Calculated properties

| Formula | System | Theory | Remark | Result |
|---|---|---|---|---|
| SrZnF4(001) covered by NdPt2(100) | - | r²SCAN+rVV10 with HSE06 band edges | this method failed a lab check: a barrier's change between two metals on one substrate; 4f levels left out | Schottky barrier Φn 0.31 eV; Schottky barrier Φp 7.34 eV |
| V2C(110)/rhombohedral Al2O3(01-12) | - | r²SCAN+rVV10 | - | shortest film–substrate distance 1.87 Å; potential step due to the interface dipole -0.31 eV |
| N in place of Si at the interface of CoSi2(001) on Si(001), with half a plane of Co | 1.69×10¹⁴ per cm² | r²SCAN | another sort of site lies lower; the contact is strongly strained; a lone dopant may differ; an idealized interface; this method failed its lab check | energy of an interstitial in bulk Si relative to the main interface site 0.81 eV; energy with respect to the main interfacial site when replacing Si in the silicon interior 0.95 eV; substitutional impurity energy in the seventh atomic plane of silicon, referenced to the principal interface site 0.85 eV; E(Si site, 3rd atomic layer of Si) − E(main interface site) 0.11 eV; energy difference ΔE (substitutional site in the 2nd Si atomic plane minus main interfacial site) 0.00 eV; relative energy when substituting for Si in the first Si atomic layer (main interface site = 0) 0.30 eV |
| amorphous Ta0.7Ga0.3O2.2 on 4H-SiC | - | r²SCAN | a learned potential made the glass | density of the dielectric 6.275 g/cm3; relative permittivity of the insulating film at optical frequencies 3.552 |